With DD-PBE0 on HSE06 geometries, we obtain for vanadium substituting for Ti in tetragonal SrTiO₃ (I4/mcm, tetragonal) (charge 0, spin 1/2, about C1 symmetry, nucleus: V with 6 O at 1.75 to 2.02 Å, part of the defect and with the most spin) (remark: not checked against measurements; some of the distortion may be the host's own) a ⁵¹V nuclear quadrupole coupling constant (NQCC) of -4.96 MHz.
Calculations on initially clean ZrN(100) after adsorption of 1.2 O atoms per nm² (0.84 nm^2 surface supercell) with r2SCAN+rVV10 (remark: a rebuilt layer, which a real surface needn't reach) yield a n_bb,broken per simulation cell of 1.
With r2SCAN+rVV10 on rescaled rev-vdW-DF2 geometries, we obtain for Ir in place of one Ti atom 0.2 Å below the TiN(100) surface (remark: the same calculation in rev-vdW-DF2 missed its lab check on pure metals) a reaction energy ΔE for host + Ir(s) → Ir-substituted host + Ti(s) of 5.55 eV and an impurity segregation energy, E(this site) − E(same site type 4.2 Å deep) of -1.52 eV.
Calculations on an iron adatom on platinum (111) (non-reacted adsorption configuration) with r2SCAN+rVV10 (remark: this method missed its lab check; includes a change of the slab's own moment; the program warned about an electronic state) yield a binding energy relative to the free atom (positive = bound) of 4.68 eV.